First-principles data

HfSnS4 (010) (Pc, #7), 6.3 Å thick film by GGA-PBEsol -> calculated smallest direct gap 0.910 eV
AgCoO2 (silver cobalt oxide) (R-3m, #166), (11-20)-oriented surface, 5.7 Å thick film by r²SCAN -> calculated smallest direct gap 0.680 eV